First-principles data

Compound, Symmetry, Case, Functional, Remark, Result
In in place of one Ni atom 4.4 Å below the Ni-terminated δ-Ni2Si(100) surface, -, axes b < a < c, rev-vdW-DF2, -, z(In) − z(top atoms of clean surface) -4.23 Å; displacement Δr of In from its nominal lattice site 0.17 Å; d_min(In–Ni) 2.57 Å; d_min(In–Si) 2.61 Å; QTAIM charge of In 0.52 e; maximum displacement of the host atoms 0.51 Å
"Al/Nb co-substituted HfO2 (monoclinic, P21/c) with cation fractions of 6.25% and 6.25%, respectively", -, "stress-free, one quasi-random Hf28Al2Nb2O64 cell", r²SCAN, not checked against measurements, one third of the trace of the optical dielectric tensor 4.60
LaSi2, I41/amd, 0.2 at.% excess Si, RPBE + dilute-defect thermodynamics, the same calculation in r2SCAN missed its lab check on diffusion in compounds, "Q_eff for basal-plane diffusion via Si vacancies at 300 °C, E_f + Em 1.52 eV; Q_eff ⊥ c (300 °C, La antisite-vacancy pair, formation + migration) 8.19 eV"
reaction Cu(hfac)2* → Cu(CF3C(O)CC(CF3)O)(hfac)* + H* on Al-terminated θ-CuAl2(001) precovered with 3.8 CH3 per nm², -, "1.83 nm² cell, hfac: hexafluoroacetylacetonate", harmonic transition-state theory on optB88-vdW//rev-vdW-DF2, "the same calculation in rev-vdW-DF2 missed its lab check on clean surfaces' barriers; the surface itself rearranges; the search may have missed a lower arrangement of the layer; may be too fast, as any rise to the separated fragments isn't counted", "log10 of the reactive uptake coefficient at 300 °C, excluding site blocking by the layer 0.0"